| formula | space group | method | result |
|---|---|---|---|
| hexagonal AlCuTi4C2 | P-6m2, No. 187 | r2SCAN | plasma frequency 3.35 eV; rms Fermi velocity 3.32 ×10⁵ m/s; resistivity times mean free path 16.1 ×10⁻¹⁶ Ω m²; lowest plasma frequency 2.12 eV; highest plasma frequency 3.82 eV; resistivity times mean free path along best axis 12.9 ×10⁻¹⁶ Ω m² |
| MnNi14Ge | P4/mmm | r2SCAN | plasma frequency 4.36 eV; rms Fermi velocity 2.56 ×10⁵ m/s; resistivity times mean free path 10.1 ×10⁻¹⁶ Ω m²; lowest plasma frequency 4.32 eV; highest plasma frequency 4.37 eV; resistivity times mean free path along best axis 9.75 ×10⁻¹⁶ Ω m² |
| tetragonal BiPd2Sc5 | I4/mcm, No. 140 | r2SCAN | plasma frequency 1.76 eV; rms Fermi velocity 2.09 ×10⁵ m/s; resistivity times mean free path 35.7 ×10⁻¹⁶ Ω m²; lowest plasma frequency 1.60 eV; highest plasma frequency 2.05 eV; resistivity times mean free path along best axis 26.4 ×10⁻¹⁶ Ω m² |
| Hf4AlSi4 | C2/m | r2SCAN | plasma frequency 3.38 eV; rms Fermi velocity 4.29 ×10⁵ m/s; resistivity times mean free path 19.7 ×10⁻¹⁶ Ω m²; lowest plasma frequency 3.03 eV; highest plasma frequency 3.84 eV; resistivity times mean free path along best axis 16.0 ×10⁻¹⁶ Ω m² |
| orthorhombic Zn5Rh6Ca | Immm, No. 71 | r2SCAN | plasma frequency 4.90 eV; rms Fermi velocity 5.07 ×10⁵ m/s; resistivity times mean free path 10.9 ×10⁻¹⁶ Ω m²; lowest plasma frequency 4.66 eV; highest plasma frequency 5.10 eV; resistivity times mean free path along best axis 10.1 ×10⁻¹⁶ Ω m² |
| tetragonal Au5Mg4Y | P4/mmm, No. 123 | r2SCAN | plasma frequency 6.73 eV; rms Fermi velocity 9.51 ×10⁵ m/s; resistivity times mean free path 10.9 ×10⁻¹⁶ Ω m²; lowest plasma frequency 6.23 eV; highest plasma frequency 6.97 eV; resistivity times mean free path along best axis 10.1 ×10⁻¹⁶ Ω m² |
| Y4PtIn | F-43m | r2SCAN | plasma frequency 1.46 eV; rms Fermi velocity 1.57 ×10⁵ m/s; resistivity times mean free path 39.6 ×10⁻¹⁶ Ω m² |
| monoclinic NiTeSe | Cm, No. 8 | r2SCAN+rVV10 | plasma frequency 3.16 eV; rms Fermi velocity 4.47 ×10⁵ m/s; resistivity times mean free path 23.1 ×10⁻¹⁶ Ω m²; lowest plasma frequency 2.39 eV; highest plasma frequency 3.62 eV; resistivity times mean free path along best axis 17.5 ×10⁻¹⁶ Ω m² |
| Mn4NiPd5 | C2/m | r2SCAN | plasma frequency 2.99 eV; rms Fermi velocity 3.65 ×10⁵ m/s; resistivity times mean free path 23.1 ×10⁻¹⁶ Ω m²; lowest plasma frequency 2.45 eV; highest plasma frequency 3.28 eV; resistivity times mean free path along best axis 19.1 ×10⁻¹⁶ Ω m² |
| tetragonal BiSn3Ir4Sr2 | P-4m2, No. 115 | r2SCAN | plasma frequency 3.33 eV; rms Fermi velocity 4.40 ×10⁵ m/s; resistivity times mean free path 20.5 ×10⁻¹⁶ Ω m²; lowest plasma frequency 1.91 eV; highest plasma frequency 3.85 eV; resistivity times mean free path along best axis 15.7 ×10⁻¹⁶ Ω m² |
| trigonal PdSrBa | P3m1, No. 156 | r2SCAN+rVV10 | plasma frequency 2.04 eV; rms Fermi velocity 4.08 ×10⁵ m/s; resistivity times mean free path 51.4 ×10⁻¹⁶ Ω m²; lowest plasma frequency 1.98 eV; highest plasma frequency 2.16 eV; resistivity times mean free path along best axis 44.3 ×10⁻¹⁶ Ω m² |
| tetragonal Fe2NbTi | P4/mmm, No. 123 | r2SCAN | plasma frequency 5.28 eV; rms Fermi velocity 4.17 ×10⁵ m/s; resistivity times mean free path 8.19 ×10⁻¹⁶ Ω m²; lowest plasma frequency 5.23 eV; highest plasma frequency 5.38 eV; resistivity times mean free path along best axis 8.10 ×10⁻¹⁶ Ω m² |
| cubic Zn2Mo | Fd-3m, No. 227 | r2SCAN | plasma frequency 3.07 eV; rms Fermi velocity 4.09 ×10⁵ m/s; resistivity times mean free path 22.2 ×10⁻¹⁶ Ω m² |
| Hf2FeSi2 | P4/mbm | r2SCAN | plasma frequency 3.10 eV; rms Fermi velocity 4.08 ×10⁵ m/s; resistivity times mean free path 22.8 ×10⁻¹⁶ Ω m²; lowest plasma frequency 3.05 eV; highest plasma frequency 3.12 eV; resistivity times mean free path along best axis 22.2 ×10⁻¹⁶ Ω m² |
| rhombohedral Al6InAg2Ca3 | R-3m, No. 166 | r2SCAN | plasma frequency 4.62 eV; rms Fermi velocity 6.95 ×10⁵ m/s; resistivity times mean free path 16.8 ×10⁻¹⁶ Ω m²; lowest plasma frequency 3.56 eV; highest plasma frequency 5.07 eV; resistivity times mean free path along best axis 14.3 ×10⁻¹⁶ Ω m² |
| rhombohedral Ga4Ir2RhLa | R-3m, No. 166 | r2SCAN | plasma frequency 4.26 eV; rms Fermi velocity 5.67 ×10⁵ m/s; resistivity times mean free path 17.3 ×10⁻¹⁶ Ω m²; lowest plasma frequency 2.33 eV; highest plasma frequency 4.95 eV; resistivity times mean free path along best axis 13.0 ×10⁻¹⁶ Ω m² |
| La7CoPt4 | Cm | r2SCAN | plasma frequency 2.23 eV; rms Fermi velocity 2.80 ×10⁵ m/s; resistivity times mean free path 29.6 ×10⁻¹⁶ Ω m²; lowest plasma frequency 2.06 eV; highest plasma frequency 2.35 eV; resistivity times mean free path along best axis 26.8 ×10⁻¹⁶ Ω m² |
| cubic BiAu2Y | Fm-3m, No. 225 | r2SCAN | plasma frequency 5.04 eV; rms Fermi velocity 8.97 ×10⁵ m/s; resistivity times mean free path 18.4 ×10⁻¹⁶ Ω m² |
| monoclinic In3Ir2Sr2 | C2/m, No. 12 | r2SCAN | plasma frequency 3.02 eV; rms Fermi velocity 4.83 ×10⁵ m/s; resistivity times mean free path 27.7 ×10⁻¹⁶ Ω m²; lowest plasma frequency 2.24 eV; highest plasma frequency 3.61 eV; resistivity times mean free path along best axis 20.2 ×10⁻¹⁶ Ω m² |
| monoclinic Zn11AgMg17 | Cm, No. 8 | r2SCAN | plasma frequency 4.27 eV; rms Fermi velocity 6.29 ×10⁵ m/s; resistivity times mean free path 18.4 ×10⁻¹⁶ Ω m²; lowest plasma frequency 4.21 eV; highest plasma frequency 4.36 eV; resistivity times mean free path along best axis 17.7 ×10⁻¹⁶ Ω m² |
| trigonal IrMnBr6 | P-31m, No. 162 | r2SCAN+U+rVV10 | plasma frequency 1.37 eV; rms Fermi velocity 1.94 ×10⁵ m/s; resistivity times mean free path 56.0 ×10⁻¹⁶ Ω m²; lowest plasma frequency 1.01 eV; highest plasma frequency 1.90 eV; resistivity times mean free path along best axis 31.7 ×10⁻¹⁶ Ω m² |
| orthorhombic Os3ScB4 | Cmcm, No. 63 | r2SCAN | plasma frequency 2.72 eV; rms Fermi velocity 3.89 ×10⁵ m/s; resistivity times mean free path 27.7 ×10⁻¹⁶ Ω m²; lowest plasma frequency 0.71 eV; highest plasma frequency 3.35 eV; resistivity times mean free path along best axis 17.6 ×10⁻¹⁶ Ω m² |
| tetragonal CrMoW4 | P4/mmm, No. 123 | r2SCAN | plasma frequency 6.55 eV; rms Fermi velocity 7.22 ×10⁵ m/s; resistivity times mean free path 8.71 ×10⁻¹⁶ Ω m²; lowest plasma frequency 6.53 eV; highest plasma frequency 6.56 eV; resistivity times mean free path along best axis 8.41 ×10⁻¹⁶ Ω m² |
| cubic Sr4As3 | I-43d, No. 220 | r2SCAN+rVV10 | plasma frequency 1.71 eV; rms Fermi velocity 1.87 ×10⁵ m/s; resistivity times mean free path 35.3 ×10⁻¹⁶ Ω m² |